{"compound": "Cd5Ga2Se8", "space_group": "I-4m2", "method": "perturbation theory (r2SCAN)", "high-frequency dielectric constant ε∞ used in the AMSET calculation": 6.6}
{"compound": "CaAg2SnS4", "space_group": "P-42m", "method": "perturbation theory (r2SCAN)", "high-frequency dielectric constant ε∞ used in the AMSET calculation": 5.7}